Simulation summary

AlGaO₃ (Cm)
functional: PBE
a: 12.22 angstrom
length of lattice vector b: 3.009 angstrom
lattice parameter c: 5.770 angstrom
volumetric mass density: 4.664 g/cm3
average nearest-neighbor distance ⟨dNN⟩: 1.841 angstrom
angle between the a and c axes of the conventional cell: 103.8 deg

merenskyite (PdTe₂), (0001) in-plane biaxial strain of +2.4%
functional: PBEsol
remark: without LO-TO splitting
ω_max(Γ): 175 cm-1

OTi₂Zr (Cmmm), [001], [100] shear strain component = +3.6%
functional: TPSS
mean density of states in a window of roughly ±0.2 eV centred on EF: 0.721 states/eV per atom

LiLaBi2O7 (I-4m2)
functional: revTPSS
remark: doubtful
mean density of states in a window of roughly ±0.4 eV centred on EF: 0.090 states/eV per atom

In₄SSe₃ (P-6m2)
functional: PBE+D3(BJ)
formation energy per atom: -0.51 eV per atom

Al2SeS (P-6m2), +1.5% biaxial strain in the (0001) plane
functional: HSE06@PBE
theoretical band-gap energy: 1.89 eV

O₃PbSe (P2₁/m)
functional: PBEsol
mean Pb-site bond distance (CN = 7): 2.679 angstrom

LaNiPtSi₂ (I4mm)
functional: SCAN
mean density of states in a window of roughly ±0.2 eV centred on EF: 0.396 states/eV per atom

Al2PAs (R3m), +3% biaxial strain in the (0001) plane
functional: PBEsol
mean atomic volume: 22.6 Å³ per atom

PbZrO3 (Amm2), +2.4% biaxial strain in the (001) plane, other dimensions held
functional: PBE
theoretical Eg^dir: 2.944 eV

Cr₂MnTe₄ (C2/m)
functional: r2SCAN
mean density of states in a window of roughly ±0.2 eV centred on EF: 0.303 states/eV per atom
near-EF spin polarization: 63.31 %
largest local magnetic moment (spin contribution): 4.099 Bohr magnetons

PtSiW (Pnma)
functional: PET-OMat-S (machine-learned potential)
mean atomic volume: 14.8 Å³ per atom

O₂PbSSn (I4mm)
functional: SevenNet-0 (machine-learned potential)
remark: without LO-TO splitting
ω_max(Γ): 510 cm-1

GeS₄Sb₂, isolated sheet, both in-plane lattice constants changed by +0.5%
functional: PBEsol
remark: doubtful
electron affinity (EA): 5.06 eV

InN₃ScY (Imm2)
functional: optB88-vdW
theoretical band-gap energy: 1.21 eV

cubic CdSe (F-43m), in the unit cell of HgSe
functional: AM05+SOC
theoretical band-gap energy: 0.35 eV
experiment: unstrained CdSe (sphalerite, F-43m): band gap = 1.7 eV (300 K, direct)

AlGa3O6 (R3), +2% biaxial strain in the (0001) plane
functional: PBE+D3
mean atomic volume: 9.9 Å³ per atom

Mg₃Pb₅S₇Se (R3m), (0001) in-plane biaxial strain of +1.6%
functional: PET-MAD-S 1.6 (machine-learned potential)
mean atomic volume: 24.0 Å³ per atom

HfTiFe2H2 (Amm2), -1.6% biaxial strain in the (001) plane
functional: PBE
remark: doubtful
magnetization M: 0.08 μ_B/atom

AgAlNa₄Sn₂ (C2/m)
functional: PBEsol
mean atomic volume: 26.0 Å³ per atom

Ba₂O₆TaTi (P4/mmm)
functional: revTPSS
mean density of states in a window of roughly ±0.2 eV centred on EF: 0.229 states/eV per atom

Fe₂MnPd₃ (P4/mmm), [001], [100] shear strain component = +4.5%
functional: WC
magnetization M: 1.83 μ_B/atom

Re3B (Cmcm), +3% uniaxial strain along [010]
functional: LDA
theoretical band-gap energy: 0.00 eV
experiment: unstrained Re3B (Cmcm): band gap = 0 eV (a metal, no gap)

GeO₃Sn (Amm2), at 2.5 gigapascals
functional: PET-OMat-S (machine-learned potential)
lowest optical phonon frequency at Γ (imaginary shown as negative): -216.6 cm-1

TiSnS4 (P3m1), at 2 GPa
functional: PBE+D3(BJ)
a: 3.502 angstrom
lattice parameter c: 11.09 angstrom
volumetric mass density: 4.158 g/cm3
average nearest-neighbor distance ⟨dNN⟩: 2.484 angstrom
minimum distance from Ti to its nearest neighbors: 2.434 angstrom
longest center-to-vertex distance in the Ti coordination polyhedron: 2.441 angstrom

CuZnO2 (P3m1)
functional: PBE+U+D3
mean density of states in a window of roughly ±0.2 eV centred on EF: 0.587 states/eV per atom
average electron speed at the Fermi level: 2.467 10⁵ m/s

PdPt₃ (Cmmm)
functional: AM05
mean density of states in a window of roughly ±0.2 eV centred on EF: 1.824 states/eV per atom

3R-LiS₂Ti (R-3m)
functional: RPBE
theoretical band-gap energy: 0.00 eV

Sb2SSeTe (R3m), +1.5% biaxial strain in the (0001) plane, other dimensions held
functional: PBE+D3(BJ)
remark: doubtful
orientationally averaged electronic relative permittivity εr,∞: 30.44
n_avg (long-wavelength limit, mean over directions): 5.518

GaTe, sheet, +2% biaxial strain in its plane
functional: PET-MAD-S 1.6 (machine-learned potential)
lowest optical phonon frequency at Γ (imaginary shown as negative): 44.57 cm-1

NaBiSe2 (P4/mmm)
functional: PBE+D3
mean atomic volume: 26.2 Å³ per atom

BO₄V (I-4), at 6 gigapascals
functional: GW (G0W0@PBEsol)
theoretical band-gap energy: 5.03 eV